DFT results

When Ca2In in P63/mmc is calculated with r²SCAN, the zz component of the In electric-field-gradient tensor in its principal axis system is 9.87 ×10²¹ V/m², the EFG asymmetry (In) is 0.00, the magnitude of the In quadrupole coupling constant is 184 MHz and the highest In NQR frequency is 30.7 MHz.
When SrRuSn4 in I4/mcm is calculated with r²SCAN, the zz component of the Sr electric-field-gradient tensor in its principal axis system is -6.67 ×10²¹ V/m², the EFG asymmetry (Sr) is 0.00, the magnitude of the Sr quadrupole coupling constant is 49.2 MHz, the highest Sr NQR frequency is 8.20 MHz, the zz component of the Ru electric-field-gradient tensor in its principal axis system is 0.43 ×10²¹ V/m² and the EFG asymmetry (Ru) is 0.00.
We ran r²SCAN on Ca2Zn2Si3 in No. 63 and found that its zz component of the Zn electric-field-gradient tensor in its principal axis system is -2.22 ×10²¹ V/m², its EFG asymmetry (Zn) is 0.90, its magnitude of the Zn quadrupole coupling constant is 6.54 MHz and its highest Zn NQR frequency is 1.76 MHz.
We ran r2SCAN+rVV10 on RbKTe2 in No. 189 and found that its zz component of the Rb electric-field-gradient tensor in its principal axis system is -0.24 ×10²¹ V/m², its EFG asymmetry (Rb) is 0.66, its magnitude of the Rb quadrupole coupling constant is 0.779 MHz, its highest Rb NQR frequency is 0.416 MHz, its zz component of the K electric-field-gradient tensor in its principal axis system is 0.02 ×10²¹ V/m² and its EFG asymmetry (K) is 0.90.